Calculated properties

Task: estimate the DFT (r2SCAN) result for Al1 As2 Ba1 Cu1 in I4̄m2, No. 119.
Answer: E_form -0.83 eV/atom

Q: What does DFT (PBEsol) give for Ti2NbIr9 in P-3m1?
A: The E_form is -0.71 eV/atom.

Q: What does DFT (PBEsol) give for Au1 Cu1 Y2 in Amm2, No. 38?
A: The E_form is -0.57 eV/atom.

Q: What does hybrid DFT (HSE06) give for Al7 As3 P2 Sb2 in R3m, No. 160?
A: The E_form is -0.51 eV/atom.

Task: estimate the DFT (PBEsol) result for Hg4 Mg1 Se1 Te4 in Imm2, No. 44.
Answer: E_form -0.28 eV/atom

Q: What does r2SCAN+SOC give for Ag1 Ba4 Zn1 in P4/mmm, No. 123?
A: The E_form is -0.16 eV/atom.

Task: estimate the rev-vdW-DF2 result for C2 Cs1 Cu1 in P4/mmm, No. 123.
Answer: E_form 0.24 eV/atom

Q: What does TPSS give for C1 Si6 Sn1 in Cm, No. 8 (remark: doubtful: it includes the strain energy of another functional's geometry)?
A: The E_form is 0.27 eV/atom.